Computed values

4H-ZnS in P63mc, -2.25% biaxial strain in the (0001) plane, other dimensions held by PBE+D3(BJ) => wavenumber of the lowest-lying optical phonon at the Brillouin zone centre (negative if imaginary) 36.30 cm⁻¹